formula; symmetry; method; result
yttrium indium sulfide YIn2S4; No. 74; r2SCAN+rVV10; magnetic moment 0.00 Bohr magnetons per atom
MgGeN2; No. 26; r²SCAN; bulk modulus 162 GPa